Compound	System	Method	Remark	Isotropic ²⁰⁹Bi hyperfine coupling a [MHz]	Axial ²⁰⁹Bi hyperfine coupling b (A∥ = a + 2b) [MHz]
diamond cubic elemental silicon	Bi–vacancy pair (E center) (V_Si–Bi_Si), charge -1, spin 1, about C3v symmetry, nucleus: Bi with 3 Si at 2.71 Å, part of the defect, 3.27 Å from the atom with the most spin	r2SCAN on HSE06 geometries	rough, as it's sensitive to the k-mesh; the isotropic part lacks core polarization	187	4.07
m-zirconium(IV) oxide	Zr-site Bi (Bi_Zr), charge 0, spin 1/2, about C1 symmetry, nucleus: Bi with 7 O at 2.13 to 2.43 Å, part of the defect and with the most spin	DD-PBE0 on HSE06 geometries	this charge is never the stable one; the isotropic part lacks core polarization	28815	24.0